Calculated properties

HSE06 predicts that tetragonal AlPd₂Pt (space group I4/mcm, No. 140) (remark: doubtful: it includes the strain energy of another functional's geometry) has a formation energy of -0.81 eV/atom. PBEsol predicts that Sn incorporated on the Al sublattice in hexagonal AlB₂ (space group P6/mmm, No. 191) (1 in every 8 substituted) has a density of states within about 0.4 eV of the Fermi level of 0.145 states/eV per atom. PBEsol predicts that the (0001) surface of MnFe4 (space group R-3m) (4.0 Å film) has a mean distance to the nearest neighbour of 2.268 Å, a distance between the film's outermost nuclei of 3.016 Å and a shortest distance between two atoms of 2.239 Å. HSE06 predicts that Ni incorporated on the Pt sublattice in tetragonal Au₂Pt (space group I4/mmm, No. 139) (1 in every 9 substituted) has a substitution energy of 0.42 eV. r2SCAN+rVV10 gives the (110) surface of MoNi2Al (space group P4/mmm) (7.6 Å film) a work function of 4.61 eV. Measurements on bulk AlNi3 (Cu3Au type, Pm-3m) find a band gap of 0 eV (a metal, no gap). HSEsol gives the (311) surface plane of gamma′-AlNi₃ (space group Pm3̄m, No. 221) (slab thickness = 4.2 Å) a theoretical band gap of 0.00 eV. SevenNet-0 (machine-learned potential) predicts that a neutral Mn-on-Ni antisite defect (site 2 of 5) in tetragonal Ni₁₄MnMo (space group P4/mmm, No. 123) (supercell size: 32 atoms, reference: pure elements) has a formation energy of -0.24 eV. r2SCAN gives tetragonal NiTaTi₂ (space group P4/mmm, No. 123) a lattice constant a of 2.927 Å, a lattice constant c of 7.245 Å, a density of 8.970 g/cm³, a mean distance to the nearest neighbour of 2.680 Å and a shortest distance between two atoms of 2.603 Å. PBEsol predicts that WO3 (space group R-3c) (remark: doubtful) has a hole mass (harmonic mean over directions) of 1.880 m_e. BLYP+D3(BJ) gives the neutral Se vacancy (site 1 of 3) in rhombohedral CdSe (space group R3m, No. 160) (supercell of 24 atoms, under selenium-rich conditions) (remark: doubtful: it includes the strain energy of another functional's geometry) a formation energy of 2.70 eV. PBEsol predicts that a neutral P-on-Ga antisite defect (site 1 of 2) in monoclinic Al₃Ga₂In₃P₈ (space group Pm, No. 6) (supercell size: 32 atoms) has a theoretical gap between filled and empty levels of 0.000 eV. HSE06 predicts that Ag incorporated on the Pt sublattice (4-fold site) in orthorhombic Al₄Pt₃IrSr₂ (space group C222, No. 21) (1 in every 9 substituted) has a substitution energy of 2.40 eV.